{"compound": "monoclinic RePdP2", "space_group": "P21/c, No. 14", "method": "r²SCAN+rVV10", "density [g/cm³]": 10.05, "energy above competing phases [meV/atom]": 28, "cohesive energy [eV/atom]": 5.32, "states at Fermi level [per eV per atom]": 0.09}
{"compound": "triclinic Zr2MoO7", "space_group": "P-1, No. 2", "method": "r²SCAN+rVV10", "density [g/cm³]": 5.14, "energy above competing phases [meV/atom]": 72, "cohesive energy [eV/atom]": 6.84}
{"compound": "cubic perovskite BaRuO3", "space_group": "Pm-3m, No. 221", "system": "double counting: following, kelvin: 600", "method": "r²SCAN+DMFT at 600 K", "magnetic ions' share of the states at the poorer edge of the gap by DMFT, taken as 0 if there is no gap or a wide band sets it [%]": 0.00}
{"compound": "In4WO5", "space_group": "I4", "method": "r2SCAN", "density [g/cm³]": 7.23, "energy above competing phases [meV/atom]": 117, "cohesive energy [eV/atom]": 4.62, "states at Fermi level [per eV per atom]": 0.08}